Simulation summary

Measurements on Ca3AlSb3 (Pnma) find a density of 4.14 g/cm³ (orthorhombic, calculated from X-ray cell). According to DFT (r2SCAN), Ca3AlSb3 (Pnma) has a density of 4.09 g/cm^3, an E_compound − E_competing phases of -16 meV/atom and an E_coh per atom of 3.52 eV/atom. According to r2SCAN+rVV10, BiSe2 (C2/m) has a shear modulus of 16 GPa and an E-modulus of 40 GPa. According to r2SCAN+DMFT at 600 K with a fixed double counting, Fe5Si2B (I4/mcm) has a magnetic-ion PDOS normalized to the total DOS at the poorer DMFT gap edge (0 when the gap is absent or determined by a wide band) of 0.00 %. According to DFT (r2SCAN), the (103) surface of Fe5Al4Si (P4/mmm) has an electron work function of 4.36 eV. According to PBEsol+DMFT at 600 K with a fixed double counting, cubic Fe4YZr (F-43m) has a magnetic-ion PDOS normalized to the total DOS at the poorer DMFT gap edge (0 when the gap is absent or determined by a wide band) of 0.00 % and a DMFT lasting moment m averaged over the Fe sites of 1.22 μ_B. According to DFT (r2SCAN), hexagonal CGeTiV (P6_3mc) (remark: the magnetic order is undecided) has a total magnetic moment per atom of 0.12 μB/atom. At the DFT (r2SCAN) level, the (101) surface of MnFe4 (Fmmm) shows an electron work function of 3.73 eV. According to DFT (r2SCAN), the tetragonal GaIr2SiSr (102) surface (P4/nmm) has an E_surf of 1.38 J/m².